{"compound": "substrate-free 1L 2H-MoSe2 with one Pt adatom", "method": "HSE06", "remark": "such sites, shapes and spins missed their lab check", "vertical distance of Pt above the outermost atomic plane, charge 0 [angstrom]": 1.23, "q_Bader(Pt), charge state 0 [e]": -0.17, "total spin moment, charge state -1 [Bohr magnetons]": 1, "Pt–Se bond length to the nearest neighbor (q = -1) [angstrom]": 2.40, "vertical distance of Pt above the outermost atomic plane, charge -1 [angstrom]": 1.35, "q_Bader(Pt), charge state -1 [e]": -0.33}
{"compound": "substrate-free 1L 2H-WSe2 with one Pt adatom", "method": "HSE06", "remark": "such sites, shapes and spins missed their lab check", "vertical distance of Pt above the outermost atomic plane, charge 0 [angstrom]": 1.22, "q_Bader(Pt), charge state 0 [e]": -0.20, "total spin moment, charge state -1 [Bohr magnetons]": 1, "Pt–Se bond length to the nearest neighbor (q = -1) [angstrom]": 2.42, "vertical distance of Pt above the outermost atomic plane, charge -1 [angstrom]": 1.38, "q_Bader(Pt), charge state -1 [e]": -0.42}